Simulation summary

In the lab, GaP (F-43m) shows a formation enthalpy of -0.5379 eV/atom (from red phosphorus). rock-salt GaP (Fm-3m) was studied in GGA-PBEsol, where its formation energy equals -0.06 eV per atom.
Within GGA-PBE, AlMn<sub>2</sub>La<sub>7</sub> (#127) is found to have a formation energy of 0.08 eV per atom.
AlGaAsSb (#25) was studied in MACE-MPA-0 (machine-learned potential), where its formation energy equals -0.27 eV per atom.
Within revTPSS, PtCuAl2 (P4mm) (remark: doubtful: it includes the strain energy of another functional's geometry) is found to have a formation energy of -0.35 eV per atom.